Q: What does optB88-vdW//r2SCAN+rVV10 give for the reaction N-H* + GeCl4 → N-GeCl3* + HCl on amorphous Si3N4 with surface densities of 4.3 NH2 and 4.3 NH per nm² (in-plane cell area 1.16 nm²) (remark: not checked against measurements; its edge-sharing tetrahedra may be unusually reactive; one patch of a glass that a learned potential made; the slab has a lower form)?
A: The E(separated products) − E(separated reactants) is -0.16 eV.

Task: estimate the RPBE//rev-vdW-DF2 result for the reaction WH2(Cp)* → WH(Cp)* + H* on W(110) (remark: this method puts whole depositions too far uphill).
Answer: reaction energy with each species adsorbed separately -0.09 eV

Task: estimate the HSE06-D3(BJ)//r2SCAN+rVV10 with a CCSD(T) cluster correction result for the etch step (*O)3Zr(OH) + HCl(g) → (*O)3ZrCl + H2O(g) (HCl replacing OH; Zr in place of the reacting Si atom) on OH-terminated SiO2(101) (α-cristobalite, single silanols, 4.9 OH nm⁻²) (A_cell = 1.63 nm²) (remark: not checked against measurements).
Answer: net energy change from isolated reactants to isolated products -0.42 eV, ΔE (separated reactants → adsorbed products) -0.99 eV and desorption energy of the gas-phase product 0.57 eV

Task: estimate the RPBE//rev-vdW-DF2 result for the dissociation of Ni(CH3N(CH3)CH2C(CH3)O)* into Ni* and CH3N(CH3)CH2C(CH3)O* on Si-terminated NiSi2(111) (remark: this method puts whole depositions too far uphill).
Answer: reaction energy with each species adsorbed separately 0.17 eV

Q: What does r2SCAN+rVV10//rev-vdW-DF2 give for the surface dissociation step SiCl3* + * → SiCl2* + Cl* on Co/Si-terminated CoSi(100) (remark: not checked against measurements; the slab's lower magnetic state isn't used)?
A: The reaction energy with each species adsorbed separately is -0.08 eV.

Q: What does rev-vdW-DF2 give for the surface reaction AlH2F* → AlHF* + H* on the Al-terminated γ-TiAl(110) surface (remark: this method puts whole depositions too far uphill; a bond is so stretched that an adsorbate may be little more than its pieces)?
A: The reaction energy with each species adsorbed separately is -0.36 eV.

Q: What does rev-vdW-DF2 give for the reaction CH* → C* + H* on Si-terminated TiSi(210) (axes b < c < a) (remark: not checked against measurements; the surface itself rearranges)?
A: The reaction energy with each species adsorbed separately is 0.73 eV.

Q: What does rev-vdW-DF2 give for the reaction CH3C(C)O* + O* → CH2C(C)O* + OH* on the Ru(10-15) surface (remark: not checked against measurements)?
A: The reaction energy with each species adsorbed separately is 0.04 eV.

Q: What does ωB97M-V//r2SCAN+rVV10 give for the ligand transfer F* + Al(CH3)3 → CH3* + AlF(CH3)2, which hands CH3 to a top Sr atom (originally bonded to 7 F) on SrF2(111) (1.29 nm² cell) (remark: not checked against measurements; the ligand ends on another atom)?
A: The energy of reaction between the separated reactants and the separated products is 1.02 eV.

Task: estimate the rev-vdW-DF2//r2SCAN+rVV10 result for the reaction SiHCl(g) → SiHCl* (addition to dangling bonds; the Si atom bridges the two sites) at the two atoms of one dimer (bare Ge and bare Ge) on clean Si(001) 2×1 (in-plane supercell area 2.36 nm²) (remark: not checked against measurements).
Answer: reaction energy with the separated reactants as the zero of energy, to the product -2.29 eV

Task: estimate the RPBE//rev-vdW-DF2 result for the surface reaction SiF2CH3_ads → SiFCH3_ads + F_ads on single-crystal Mo(110) (remark: not checked against measurements).
Answer: reaction energy with each species adsorbed separately 0.33 eV

Task: estimate the r2SCAN+rVV10//rev-vdW-DF2 result for the reaction SiF3CH3* → CH3* + SiF3* on Si-terminated PtSi(011) (axes b < a < c) (remark: not checked against measurements).
Answer: reaction energy with each species adsorbed separately -1.34 eV

Task: estimate the rev-vdW-DF2//r2SCAN+rVV10 result for the etch step *NbBr4 + *Br → NbBr5(g) (the Nb is an adatom, and takes Br from the terrace) on Nb(110) with a terrace Br density of 0.8 per nm² (1.23 nm² slab cell) (remark: not checked against measurements; its electronic state is in doubt).
Answer: reaction energy to the adsorbed product in its lowest form found 0.85 eV and E_des (from the most stable adsorbed form found) 6.73 eV

Task: estimate the rev-vdW-DF2//r2SCAN+rVV10 result for the reaction SnCl4(g) → SnCl3* + Cl* (dissociative adsorption) at neighbouring atoms of two dimers in one row (bare Si and bare Si) on H-terminated Si(001)-(2×1) except at the reaction site (in-plane supercell area 2.36 nm²) (remark: not checked against measurements).
Answer: reaction energy with the separated reactants as the zero of energy, to the product -3.41 eV

Task: estimate the rev-vdW-DF2 result for H atom transfer from adsorbed CH3CH2CH3 to the Si-terminated (112) surface of tetragonal WSi2, leaving CH3CHCH3* (remark: not checked against measurements).
Answer: reaction energy with each species adsorbed separately -0.88 eV

Q: What does RPBE//r2SCAN+rVV10 give for the reaction H* + H* → H2(g) (recombinative desorption) at neighbouring atoms of two dimers in one row (Si-H and Si-H) on H-covered Si(001)-(2×1) whose reaction site has one Sn atom directly underneath (in-plane supercell area 2.36 nm²) (remark: not checked against measurements)?
A: The reaction energy to the separated products is 2.10 eV, the ΔE(ads. products), pre-desorption reaction energy is 2.12 eV and the desorption energy of the gaseous product is -0.03 eV.

Task: estimate the optB88-vdW//rev-vdW-DF2 result for SiFN(CH3)2_ads → SiN(CH3)2_ads + F_ads on silicon-terminated TiSi2(111) with the C54 structure (remark: not checked against measurements).
Answer: reaction energy with each species adsorbed separately 0.46 eV

Q: What does r2SCAN+rVV10 give for the reaction HfCp(NMe2)3 → Hf(C5H5)(NMe2)2* + NMe2* (HfCp(NMe2)3 = (cyclopentadienyl)tris(dimethylamido)hafnium) on a-TiO2 with a surface OH coverage of 4.1 per nm² (in-plane cell area 1.46 nm²) (remark: not checked against measurements; one patch of a glass that a learned potential made)?
A: The reaction energy to the adsorbed products, relative to the separated reactants is -1.96 eV.

Task: estimate the rev-vdW-DF2 result for the surface dissociation step CH3CH2CH3* + * → CH3CHCH3* + H* on Ni/Si-terminated NiSi(111) (remark: not checked against measurements).
Answer: reaction energy with each species adsorbed separately -0.88 eV

Task: estimate the r2SCAN+rVV10//rev-vdW-DF2 result for the Langmuir–Hinshelwood step H* + Ti(CH3CH(CH3)O)(NH2)* → CH3CH(CH3)OH* + Ti(NH2)* on TiN(100) (N/Ti-terminated) (remark: this method puts whole depositions too far uphill).
Answer: reaction energy with each species adsorbed separately 2.19 eV

Task: estimate the optB88-vdW//rev-vdW-DF2 result for the reaction CH2CHCH* + O* → CH2CHC* + OH* on the Rh(111) surface (remark: not checked against measurements).
Answer: reaction energy with each species adsorbed separately 0.11 eV

Task: estimate the RPBE//rev-vdW-DF2 result for the reaction Mo(C6H6)(NH3)* → Mo(NH3)* + C6H6* on Mo/N-terminated β-Mo2N(001) (remark: this method puts whole depositions too far uphill; close to its periodic image, so may depend on the cell's size).
Answer: reaction energy with each species adsorbed separately -0.57 eV

Task: estimate the r2SCAN on r2SCAN+rVV10 geometries result for the reaction Si-F + NH3 → Si-NH2 + HF of one molecule with one Si-F bond in Si36F8O68 model of FSG (SiOF) containing 7 atom % F (for one representative 1.58 Å bond, attacked Si with Si–F 1.58 Å and Si–O 1.60, 1.61 and 1.61 Å, leaving F bonded to 1 Si) (remark: the same calculation in r2SCAN+rVV10 missed its lab check on reaction energies; the glass is a bond-switching model).
Answer: net reaction energy (zero at infinitely separated molecule and glass, byproduct evolved as free gas, exothermic negative) 0.88 eV

Task: estimate the rev-vdW-DF2 result for the reaction Co(cyclo[CCHCHCHCH])(Cp)* → Co(Cp)* + cyclo[CCHCHCHCH]* on Al/Co-terminated CoAl(110) (remark: this method puts whole depositions too far uphill).
Answer: reaction energy with each species adsorbed separately 0.49 eV